Computed values

[r²SCAN] CaZn2Al6 (P4/mmm): average Bader charge of Ca = 1.37 e, average Bader charge of Zn = -1.23 e, average Bader charge of Al = 0.18 e
[r²SCAN] Ni2Rh9Cu (P4/mmm): closest Ni–Rh contact distance = 2.62 angstrom, first-neighbor distance r(Rh–Rh) = 2.64 angstrom, closest Rh–Cu contact distance = 2.65 angstrom
[r²SCAN] ZrNbCu2Si4 (P4mm): number of 3p electrons per silicon atom in filled states = 2.9, DOS-weighted average of E − EF over occupied Si 3p states = -3.70 eV
[r²SCAN] Ga3Cm(BO3)4 (R32): Vzz at the Ga nucleus = -1.08 ×10²¹ V/m², Ga quadrupolar asymmetry parameter ηQ = 0.62, magnitude of CQ(Ga) = 4.48 MHz, highest-frequency Ga NQR line = 2.38 MHz
[r²SCAN] BaCu2SnGe (P4/nmm): CIELAB lightness L* = 72, CIE a* = 7, CIELAB b* (+ yellow, − blue) = 6, CIE 1976 a,b chroma = 9
[r²SCAN] BaIr2Zn (R-3m): Re εr at 633 nm wavelength = 2.7, dielectric loss factor ε″ at 633 nm wavelength = 9.4
[r²SCAN] Ca2Ru2Al (Immm): wavelength of the reflectance dip = 420 nm, reflectance at the local minimum of the reflection spectrum = 46 %
[r²SCAN] Cs2(H3PO4)(SeO4) (P2_1/c): electron effective mass for density of states calculations = 0.69 m0, Nc at room temperature = 1.4e+19 cm^-3, E_CB2 − E_CB1 = 0.51 eV, mdh* = 27 m0, Nv at room temperature = 3.6e+21 cm^-3, energy separation between the two highest valence bands = 0.00 eV
[r²SCAN] FePd6Sn (P4/mmm), Sn-119 Mossbauer data: Sn Mössbauer isomer shift with respect to CaSnO3 or SnO2 = 1.64 mm/s, quadrupole splitting (QS) at the Sn site = 0.02 mm/s
[r²SCAN+rVV10] BaSr3Sb3 (P2_13): number of 5p electrons per barium atom in filled states = 6.0, DOS-weighted average of E − EF over occupied Ba 5p states = -13.03 eV, number of 5s electrons per antimony atom in filled states = 1.8, DOS-weighted average of E − EF over occupied Sb 5s states = -7.87 eV, number of 5p electrons per antimony atom in filled states = 4.8, DOS-weighted average of E − EF over occupied Sb 5p states = -0.96 eV
[r²SCAN] La3Ru2Zn9 (Immm): reflectance (λ = 450 nm) = 56 %, reflectance (λ = 550 nm) = 63 %, reflectance (λ = 633 nm) = 65 %, reflectance (λ = 650 nm) = 65 %
[r²SCAN+rVV10] RbAuGeS3 (C2/m): volume per atom = 27.4 Å^3/atom